With optB88-vdW, we obtain for tetragonal O2PbSn in P4mm, #99 (remark: without LO-TO splitting) a highest phonon wavenumber at q = 0 (without LO–TO splitting) of 404 1/cm. Calculations on trigonal LaO6V2Y in P-3m1, #164 (non-spin-polarized) with r²SCAN (remark: doubtful: it includes the strain energy of another functional's geometry) yield an energy difference E − EFM (reference initialized as FM) of 790.1 meV per V atom.